- WCo4Al in P-3m1: GGA-PBEsol lattice constant a 4.620 Å, lattice constant c 7.468 Å
- TiPdAu in I4mm: PET-OMAD-S (machine-learned potential) volume 15.6 Å³/atom
- Sr2N2I in P-1, La substituting for Sr, 1 in 12: GGA-PBEsol (remark: doubtful: it relaxed to a cell whose proportions differ from the given one's by over 8%) density of states within about 0.4 eV of the Fermi level 0.369 states/eV per atom
- SrTeO4, (100) film, about 8 Å thick: HSE06 ionization energy 7.68 eV